Simulation summary

compound & system & method & remark & result \\
\hline
Cp adsorbed on Co/Si-terminated CoSi(100) precovered with 15.4 Si per nm² & 1.17 nm² cell & RPBE//rev-vdW-DF2 & the same calculation in rev-vdW-DF2 missed its lab check on clean surfaces & formation energy referenced to gas-phase CH$_4$ and H$_2$ 5.99 eV; ΔΔE_ads vs. clean surface (positive = weaker binding) -0.37 eV \\
SiH3 adsorbed on Ni/Si-terminated NiSi(111) precovered with 1.3 iPr-amd per nm² & 1.54 nm² cell, iPr-amd: N,N'-diisopropylacetamidinate & RPBE//rev-vdW-DF2 & the same calculation in rev-vdW-DF2 missed its lab check on clean surfaces & formation energy referenced to gas-phase SiH$_4$ and H$_2$ -0.21 eV \\